Computed values

| compound | space group | case | method | remark | result | observed |
|---|---|---|---|---|---|---|
| rock-salt magnesium selenide | #225 | - | PBEsol | - | mean electronic relative permittivity 6.634; long-wavelength refractive index (mean over directions) 2.576; birefringence (extraordinary less ordinary index) 0.000 | electronic permittivity = 5.95 (rock-salt), refractive index = 2.44 (rock salt, at 589 nm) |
| rhombohedral AlAsSZn | #160 | +3% biaxial strain in (10-10), no Poisson relaxation | PBEsol | doubtful | mean electronic relative permittivity 7.953; long-wavelength refractive index (mean over directions) 2.820 | - |
| 15R-zinc sulfide | - | +1.6% isotropic strain within the (0001) plane | EV93 | - | mean electronic relative permittivity 5.266; long-wavelength refractive index (mean over directions) 2.295; birefringence (extraordinary less ordinary index) -0.004 | unstrained ZnS (cubic, F-43m): electronic permittivity = 5.1 (298 K); unstrained ZnS (sphalerite, F-43m): refractive index = 2.37 (at 589 nm); unstrained ZnS (wurtzite, P63mc): size of the birefringence = 0.02 |
| CsAgOsO4 | I-4 | - | r2SCAN+D3(BJ) | doubtful | mean electronic relative permittivity 3.602; long-wavelength refractive index (mean over directions) 1.898 | - |